Task: estimate the r²SCAN on a learned potential's paths result for V_O migration in pyrochlore yttrium dititanate (Fd-3m) (ion charge: -2, path: the easiest that leads in all three directions).
Answer: migration barrier in all three directions 0.31 eV

Task: estimate the r²SCAN+rVV10 result for the NaCl-type lanthanum monosulfide(110) surface (outermost layer a half-occupied layer of LaS, subsurface LaS).
Answer: work function 2.0 eV
As measured, LaS (phase not stated) has a work function of 4.15 eV (1700 K, thermionic emission).